BiSbSi₂O₇ in C2
functional: HSE
density: 5.522 g/cc
mean nearest-neighbour distance: 1.728 Å
lattice constant a: 6.981 Å
lattice parameter b: 9.394 Å
cell length c: 4.644 Å
conventional unit cell angle β: 99.82 deg

D022 tantalum trialuminide in I4/mmm, Ti(Al) center (site 1 of 2), 6.67% Ti
functional: r²SCAN+SOC
D(E) averaged from about 0.4 eV below to about 0.4 eV above EF: 0.247 states/eV per atom

Mo₂C (dimolybdenum carbide), (112̄0)-cut slab, about 10 Å thick, with Ti for the outermost Mo
functional: r²SCAN
net magnetization: 0.09 μB/atom

In₄NP₃ in Pmm2, V(In) (q = 0) center (next to 1 N), 32-atom cell, from the pure elements
functional: DFT-LDA
remark: doubtful: it includes the strain energy of another functional's geometry
energy of formation: 4.50 eV

HCoO2 in R-3m
functional: r²SCAN+rVV10
E_form: -1.29 eV atom⁻¹

In6N3PAs2 in P31m, (10-10) surface, 11.5 Å film
functional: r²SCAN+D4
E_vac − E_CBM: 4.65 eV

CaCu₂O₃ in Pmmn, Bi(Cu) center, 1 in 16
functional: r²SCAN+D3(BJ)-ATM
remark: doubtful
substitutional energy: 0.43 eV

Ba₂GaSn₆ in Fm3̄m, Si(Ga) center, 1 in 4
functional: r²SCAN+SOC
substitutional energy: 1.03 eV